Computed values

| formula | symmetry | system | functional | result |
|---|---|---|---|---|
| CoNi(101̄0) slab | #166 | 4.9 Å thick film | GGA-PBEsol | mean nearest-neighbour distance 2.375 Å; slab thickness d between the centres of the outermost atoms 4.065 Å; minimum distance between any two atoms 2.350 Å |
| TiGe₂O₆ | #21 | - | vdW-DF-cx | atomic volume 17.6 A^3/atom |
| TiPdSi₂(010) slab | #11 | 7.0 Å thick film | GGA-PBEsol | mean nearest-neighbour distance 2.414 Å; slab thickness d between the centres of the outermost atoms 5.650 Å; minimum distance between any two atoms 2.314 Å |
| Ti₂HfCN₂ | #164 | point defect Bi_Hf, 1 out of 4 | GGA-PBE | mean density of states in a window of roughly ±0.4 eV centred on E_F 0.292 states/eV per atom |
| WTiGe₂ | #25 | point defect Ga_Ge (next to 6 Ge, 2 Ti and 4 W), 25% Ga-doped | r²SCAN | mean density of states in a window of roughly ±0.4 eV centred on E_F 0.452 states/eV per atom |
| zirconium mononitride (ZrN) | #164 | point defect S_N, 1 out of 18 | optB88-vdW | mean density of states in a window of roughly ±0.4 eV centred on E_F 0.402 states/eV per atom |
| potassium metal (K) | - | film, in (111) orientation,, approximately 12 Å thick, with Cs on the outermost K sites | r2SCAN+D3(BJ) | WF 1.73 eV |
| Mo₂Te₃S | #8 | - | r²SCAN | calculated E_g 0.72 eV |